First-principles data

the reaction Mo(NH2)(CO)3* → Mo(CO)3* + NH2* on Mo/N-terminated β-Mo2N(001) by rev-vdW-DF2 (remark: this method puts whole depositions too far uphill) → reaction energy relative to isolated adsorbed species, without coadsorbate interactions 0.22 eV
hydroxylated wurtzite ZnO(0001) (5.6 bridging OH/nm²), band of the antisymmetric Mo-O stretch of O bonded to Mo and Zn (one mode per cell) at the reacting site after the step O-H* + MoO2Cl2 → O-MoO2Cl* + HCl, 1.1 nm² per periodic cell by rev-vdW-DF2 (remark: such values missed their lab check in r2SCAN+rVV10; the slab has an unscreened polarization field; the product may have lower forms) → harmonic frequency 795 cm-1
oxygen vacancy with 2 incorporated fluorine atoms near the interface of amorphous Al₂O₃ on amorphous InGaZn₄O₇, at a depth of 0.4 Å in amorphous Al₂O₃ from interface 2 by HISS (remark: one site in one model; shallow levels aren't counted) → most stable charge state over the full EF range of the a-InGaZn₄O₇ bandgap 0.00 e
gaseous CHFClBr, name: bromochlorofluoromethane by ωB97X-D3(BJ) → C-H internuclear distance 1.086 Å, C-F internuclear distance 1.349 Å, C-Cl internuclear distance 1.754 Å, C-Br internuclear distance 1.924 Å, Br–C–Cl valence angle 111 °, Br–C–F valence angle 109 °